{"formula": "Li2BaSi", "sg": "Pmmn", "xc": "PBE+D3", "calculated energy band gap [eV]": 0.00}
{"formula": "cadmium dichloride", "case": "two-dimensional (2D) nanosheet, two layers, parallel, Cl over Cd", "xc": "LDA", "VBM depth below vacuum [eV]": 8.14}
{"formula": "monoclinic La₂MnCoSiGe", "sg": "Pm, No. 6", "case": "2 + 2 superlattice", "xc": "PBEsol", "enthalpy of formation [eV per atom]": -0.59}
{"formula": "stannic sulfide", "case": "two-dimensional (2D) nanosheet, two layers, parallel, S over S", "xc": "PBE+D3(BJ)", "calculated minimum direct band gap [eV]": 1.745}
{"formula": "LaLuGeI₂", "case": "two-dimensional (2D) nanosheet, two layers, turned 180°, I over Ge", "xc": "PBEsol+D3(BJ)", "remark": "doubtful: the smearing may have much effect on the result", "VBM depth below vacuum [eV]": 4.43}
{"formula": "tetragonal Al₄P₂AsSb", "sg": "I4̄, No. 82", "xc": "HSE06@PBE", "calculated energy band gap [eV]": 1.82}
{"formula": "rhombohedral Cs₂CdPbF₆", "sg": "R3̄m, No. 166", "case": "2 + 2 superlattice", "xc": "PBEsol", "mean atomic volume [Å³ per atom]": 19.9}
{"formula": "hexagonal TaNbC₂", "sg": "P6̄m2, No. 187", "xc": "PET-MAD-S 1.6 (machine-learned potential)", "enthalpy of formation [eV per atom]": -0.33}